DFT results

Task: estimate the HSE06 hybrid DFT result for a (100) slab of Mg$_2$ZnO$_3$ [Cmc2$_1$] (14.7 Å film).
Answer: calculated energy gap 4.1 eV

Task: estimate the HSE06 hybrid DFT result for a (010) slab of Ag$_2$AuGaF$_6$ [C2/m] (8.5 Å film).
Answer: calculated minimum direct band gap 3.303 eV

Task: estimate the HSE06 hybrid DFT result for a (11$\bar{2}$0) slab of CuAl$_3$ [R$\bar{3}$m] (5.6 Å film) (remark: doubtful: it includes the strain energy of another functional's geometry).
Answer: surface energy per unit area 1.0 J/m2

Task: estimate the LAK result for K$_3$Ag$_3$As$_2$ [R$\bar{3}$m].
Answer: directional harmonic mean hole mass ⟨1/m$_h$*⟩⁻¹ 0.712 mₑ

Task: estimate the r2SCAN meta-GGA result for Ti$_4$C$_3$O [Pm$\bar{3}$m].
Answer: E$_{form}$ -1.5 eV/atom

Task: estimate the r2SCAN meta-GGA result for tellurium-site polonium in AuCuTeSe$_3$ [P2$_1$/m] (1 in 8).
Answer: ΔE$_{sub}$ 0.2 eV

Task: estimate the DFT (PBEsol) result for a film, in (10$\bar{1}$0) orientation, of Ti$_3$In$_3$Al$_2$ (about 13 Å thick (on the ordered crystal's own axes), with Sn for the outermost Al).
Answer: ⟨d$_{NN}$⟩ 2.770 angstrom, thickness d from the bottommost to the topmost atom 11.59 angstrom and distance from a substituted site to the nearest host atom in the film 2.762 angstrom

Q: What does r2SCAN+D3(BJ)-ATM give for ZrPt$_4$S$_5$Se$_5$ [Cm]?
A: The E$_{form}$ is -0.7 eV/atom.

Q: What does PET-OMat-S (machine-learned potential) give for Sc$_5$HfN$_6$ [C2/m]?
A: The G$_{VRH}$ is 161.1 GPa, the E$_{VRH}$ is 383.6 GPa, the Poisson's ratio (Hill) is 0.191, the polycrystalline longitudinal sound velocity is 8.490 km/s, the polycrystalline shear wave velocity is 5.247 km/s and the Debye temperature derived from elastic moduli is 762.7 K.

Q: What does DFT (PBEsol) give for a (100) slab of WMnNi$_2$ [I4/mmm] (7.1 Å film)?
A: The ⟨d$_{NN}$⟩ is 2.448 angstrom, the slab thickness d between the centres of the outermost atoms is 5.739 angstrom and the min. internuclear distance is 2.372 angstrom.

Task: estimate the r2SCAN meta-GGA result for platinum-site iron (13-fold site) in Mg$_5$Pt$_6$Al [Immm] (1 in 12).
Answer: ΔE$_{sub}$ 2.3 eV

Q: What does mBEEF give for the (110) surface of Ta3Au [P4/mmm] (9.5 Å film) (remark: doubtful)?
A: The DOS within ~0.2 eV of E$_F$ is 0.846 states/eV per atom.